{"formula": "Ta2N", "sg": "P-31m", "case": "Be on N's site, the lowest of the inequivalent sites, rich limits set by the pure elements or spontaneous vacancies, ignoring other compounds", "xc": "RPBE on r2SCAN geometries", "remark": "not checked against measurements", "solution energy of Be under Ta-rich conditions, relative to bulk Be [eV]": 0.80, "solution energy of Be under N-rich conditions, relative to bulk Be [eV]": 3.16}
{"formula": "RuTi", "sg": "Pm-3m", "case": "Ga migration by the vacancy mechanism, on Ti's site, paired with a vacancy of Ti", "xc": "RPBE on r2SCAN geometries", "remark": "not checked against measurements", "E_b(solute–vacancy), with E_b > 0 for attraction [eV]": -0.15}
{"formula": "gas-phase dissociation MoCl(NCMe)2 → Mo(NCMe)2 + Cl", "case": "NCMe: acetonitrile", "xc": "CCSD(T)//ωB97X-D3(BJ)", "remark": "not checked against measurements; some of this molecule's thresholds have a large triples correction", "bond strength (BDE, 0 K) [eV]": 4.66}
{"formula": "the reactant complex of the gas-phase protolysis WO(NH2)F3 + NH3 → WO(NH2)2F2 + HF", "case": "singlet", "xc": "PW6B95-D3(BJ)//ωB97X-D3(BJ)", "remark": "not checked against measurements", "relative enthalpy ΔH at 298 K (isolated reactants taken as zero) [kJ mol⁻¹]": -94.2}